With DFT (PBE), we obtain for 4H-SiC (started as P63mc) an energy relative to the R3m structure of -0.28 meV/atom.
With DFT (r2SCAN), we obtain for orthorhombic KNbO$_3$ (started as Pm) (remark: doubtful: it includes the strain energy of another functional's geometry) an energy relative to the R3m structure of 0.40 meV/atom.
With PBE+U, we obtain for orthorhombic BaTiO$_3$ an energy relative to the R3m structure of 0.16 meV/atom.
Calculations on ordered Mg$_{0.5}$Zn$_{0.5}$O in R$\bar{3}$m with DFT (PBE) (remark: doubtful: it includes the strain energy of another functional's geometry) yield an energy relative to the R3m structure of 24.15 meV/atom.
Calculations on wurtzite ZnS in P63mc (started as wurtzite) with r2SCAN+D4 yield an energy relative to the R3m structure of 1.54 meV/atom.
Calculations on ZnGeN$_2$ in P3m1 with DFT (r2SCAN) (remark: doubtful: it includes the strain energy of another functional's geometry) yield an energy relative to the R3m structure of 9.58 meV/atom.
With DFT (PBE), we obtain for CuZnO$_2$ in R$\bar{3}$m (remark: doubtful: it includes the strain energy of another functional's geometry) an energy relative to the R3m structure of 105.3 meV/atom.
With SevenNet-0 (machine-learned potential), we obtain for ReTe$_2$ in Pa$\bar{3}$ (remark: doubtful: it includes the strain energy of another functional's geometry) an energy relative to the R3m structure of 88.45 meV/atom.
With WC, we obtain for ordered Mg$_{0.5}$Cd$_{0.5}$Te in P$\bar{4}$m2 (remark: doubtful: it includes the strain energy of another functional's geometry) an energy relative to the R3m structure of 1.35 meV/atom.